Simulation summary

- GaAlBP₃ [Imm2, orthorhombic]: DFT-PBEsol B_0 104 GPa